Calculated properties

With SevenNet-l3i5 (machine-learned potential), we obtain for Ta₄Mo₃ intermetallic (space group R-3m) a lowest optical phonon at the zone centre (negative if imaginary) of 90.69 cm⁻¹.
Calculations on Nb₂MnIn intermetallic (space group P4/mmm) with DFT (r2SCAN) yield a density of states within about 0.4 eV of the Fermi level of 0.663 states/eV per atom.
With DFT (r2SCAN), we obtain for Cs2SnCl3Br (space group I4mm) a theoretical smallest direct gap of 1.726 eV.
With hybrid DFT (HSE06), we obtain for Se substituting for N in CuBC4N4 (space group P-43m) (1 in 16) a theoretical widest gap near the Fermi level of 2.024 eV, a theoretical gap between filled and empty levels of 0.806 eV, a net spin moment of the cell of 1 μB and a largest spin moment on one atom of 0.394 μB.
Calculations on ordered Ta₁.₇₅Nb₀.₂₅Au (space group I4mm) with hybrid DFT (HSE06) yield a theoretical band gap of 0.00 eV.
With DFT (r2SCAN), we obtain for Pb substituting for In in Ag5In (space group P-62m) (1 in 6) a density of states within about 0.4 eV of the Fermi level of 0.278 states/eV per atom.
Calculations on a Ba atom occupying a La lattice site (6-fold site) in lanthanum aluminum silicide La₃Al₄Si₆ (space group P-3m1) (on 1 of 12 sublattice sites) with DFT (r2SCAN) yield a density of states within about 0.4 eV of the Fermi level of 0.312 states/eV per atom.
With DFT (LDA), we obtain for the (110) LaBiO₂Se surface (space group P2₁/m) (10.3-Å-thick slab) an electron affinity of 3.37 eV.
With DFT-PBEsol, we obtain for a Eu atom occupying a La lattice site in barium lanthanum ruthenium oxide BaLa₂RuO₆ (space group R-3) (on 1 of 8 sublattice sites) a lattice constant a of 6.230 Å, a lattice constant c of 13.81 Å, a mean distance from the doped site to its 6 nearest neighbours of 2.395 Å and a change in volume per atom of -0.490 %.
Calculations on Zr substituting for Sn in chalcopyrite CdSnAs2 (space group I-42d) (25% Zr) with DFT (r2SCAN) yield a lattice constant a of 6.138 Å, a lattice constant c of 12.06 Å, a mean distance from the doped site to its 4 nearest neighbours of 2.606 Å and a change in volume per atom of -0.027 %.
Calculations on Pt substituting for Pd (site 2 of 4) in Pd9Au2Zn (space group P4/mmm) (1 in 36) with DFT-PBEsol yield a substitution energy of 0.10 eV.
With DFT-PBEsol, we obtain for the (11-20) ordered Sn₀.₄Ge₀.₆Se₀.₂Te₀.₈ surface (space group R3m) (8.5-Å-thick slab) a theoretical smallest direct gap of 0.610 eV.
With optB86b-vdW, we obtain for a (110)-oriented surface of FeCo₂Pt intermetallic (space group P4mm) (7.4-Å-thick slab) a work function of 5.09 eV.
With GAM, we obtain for the (110) surface of TiTaNbRh (space group F-43m) (6.7 Å film) (remark: doubtful) a density of states within about 0.2 eV of the Fermi level of 1.302 states/eV per atom.
Calculations on Sn substituting for Zr in ScHfZr2N (space group P2/m) (1 in 12) with hybrid DFT (HSE06) yield a density of states within about 0.4 eV of the Fermi level of 0.639 states/eV per atom.
With hybrid DFT (HSE06), we obtain for a neutral P-on-In antisite (site 2 of 5) in In5P2As3 (space group Cm) (30-atom cell, from the pure elements) (remark: doubtful: it includes the strain energy of another functional's geometry) a formation energy of 2.85 eV.
With DFT (r2SCAN), we obtain for a neutral La vacancy defect in hexagonal lanthanum bromide (Br-rich limit, 24-atom supercell) a formation energy of 2.01 eV.
With DFT (r2SCAN), we obtain for a neutral Te interstitial in Hf4InTe8 (space group R-3m) (52-atom cell, from the pure elements) a formation energy of 1.14 eV.
Calculations on a (101)-oriented surface of Rh₄Ni intermetallic (space group I4/m) (9.4-Å-thick slab) with rev-vdW-DF2 (remark: doubtful: it includes the strain energy of another functional's geometry) yield a surface energy of 2.85 J/m2.
With DFT (r2SCAN), we obtain for Ba substituting for Ca (site 3 of 5) in SrCa11 (space group P4/mmm) (1 in 22) a lattice constant a of 5.688 Å, a lattice constant c of 16.74 Å, a mean distance from the doped site to its 12 nearest neighbours of 4.038 Å and a change in volume per atom of 1.892 %.
Calculations on a (101)-oriented surface of Ca₅Pd₄Ag intermetallic (space group P4/mmm) (13.7-Å-thick slab) with PET-OMat-S (machine-learned potential) yield a surface energy of 0.93 J/m2.
Calculations on the copper arsenide Cu₄As (space group I4/m) with BEEF-vdW (remark: doubtful: it includes the strain energy of another functional's geometry) yield a formation energy of 0.08 eV/atom.
With PBEsol+D3, we obtain for an atomically thin sheet of BiIn₂SbTe₆ (space group Pm) (2-layer-thick film) (remark: doubtful) an electron affinity of 4.52 eV.
With DFT (r2SCAN), we obtain for barium zincate (BaZnO₂) (space group P3₁21) a theoretical band gap of 2.85 eV.
With PET-MAD-S 1.6 (machine-learned potential), we obtain for PdSnS (space group Pca21) (remark: without LO-TO splitting) a highest zone-center phonon of 303 cm-1.
With r2SCAN+D4, we obtain for C substituting for P (site 1 of 4) in In2PAs (space group Cm) (1 in 8) a substitution energy of 3.38 eV.
Calculations on a neutral vacancy (site 4 of 4) in M-carbon (C) (32-site supercell) with PBEsol0 (remark: doubtful) yield a theoretical widest gap near the Fermi level of 2.205 eV. When undoped C (diamond, Fd-3m) is measured, the band gap is 5.4 eV (298 K).
Calculations on a neutral C interstitial in Y2AuIn8 (space group P4/mmm) (33-atom cell, from the pure elements) with PET-OMAD-S (machine-learned potential) yield a formation energy of 2.09 eV.
With hybrid DFT (HSE06), we obtain for a Cu atom occupying a Mg lattice site in magnesium rhodium arsenide Mg₄Rh₇As₆ (space group Im-3m) (on 1 of 8 sublattice sites) a substitution energy of 1.50 eV.
Calculations on a neutral Ir-on-In antisite in IrZnIn₂ intermetallic (space group P6₃/mmc) (32-atom supercell, referenced to the pure elements) with BEEF-vdW (remark: doubtful: it includes the strain energy of another functional's geometry) yield a formation energy of -0.12 eV.
With DFT-PBEsol, we obtain for the magnesium vanadium nitride MgVN₂ (space group R-3m) (remark: without LO-TO splitting) a highest zone-center phonon of 712 cm-1.
With hybrid DFT (HSE06), we obtain for Mg₂In₅Bi intermetallic (space group Pbam) a theoretical band gap of 0.00 eV.